BaHCl, thin (100)-oriented layer, about 9 Å thick by HSE06@PBE => calculated bandgap 4.63 eV
Hf₂ZrCN (R3m, #160), (112̄0)-oriented surface, 4.9 Å film by PBEsol => E_surf 2.82 J m⁻²